Calculated properties

Q: What does r²SCAN+D3(BJ) give for the (100) Nb3Ge2 surface (space group P4/mbm) (film thickness 10.2 Å)?
A: The work function is 4.27 eV.

Q: What does DFT-LDA give for the (100) Zn2CdSeTe2 surface (space group I-4m2) (film thickness 10.7 Å)?
A: The valence band maximum below the vacuum level is 5.39 eV.

Task: estimate the HSEsol result for the (010) CsAsH surface (space group C2/m) (film thickness 14.1 Å).
Answer: valence band maximum below the vacuum level 2.87 eV

Task: estimate the GGA-PBEsol result for the (111) surface of NpO2 (space group Fm-3m) (12.3 Å film).
Answer: net magnetization 1.00 μB/atom

Task: estimate the vdW-DF2 result for the (001) Ir5Sc6Mg surface (space group Immm) (film thickness 20.6 Å) (remark: doubtful: it includes the strain energy of another functional's geometry).
Answer: E_surf 1.35 J/m²

Task: estimate the r²SCAN+SOC result for a neutral N interstitial defect in AuPd2RhBa6 (space group R3) (30-atom supercell, referenced to the pure elements) (remark: doubtful: it includes the strain energy of another functional's geometry).
Answer: ΔE_f -0.81 eV

Task: estimate the GGA-PBEsol result for the (010) Zn2HgCd2S5 surface (space group Cm) (film thickness 6.0 Å).
Answer: E_surf 0.44 J/m²

Task: estimate the HSEsol result for α-GaBr2 (space group Pnna).
Answer: calculated band-gap energy 3.92 eV

Task: estimate the r²SCANh result for a Li-for-vanadium substitution in tetragonal zircon VBiO4 (12.5% Li substitution).
Answer: calculated largest spacing between adjacent energy levels near the Fermi level 1.119 eV, calculated energy separation between the highest filled and lowest empty states 0.916 eV, total spin moment m_s of the cell 2 μB and largest on-site spin moment 0.373 μB

Task: estimate the r²SCAN+SOC result for the (100) Cu3TiHf surface (space group P4/nmm) (film thickness 9.5 Å) (remark: doubtful: it includes the strain energy of another functional's geometry).
Answer: E_surf 2.22 J/m²

Task: estimate the r²SCAN+SOC result for a neutral C self-interstitial in GaNbTiC (space group P-6m2) (32-atom supercell, referenced to the pure elements) (remark: doubtful: it includes the strain energy of another functional's geometry).
Answer: ΔE_f 2.49 eV

Q: What does GLLB-SC give for Bi3Ca3As2PSe3 (space group Cm)?
A: The direction-averaged hole mass m_h (harmonic mean) is 0.522 m₀.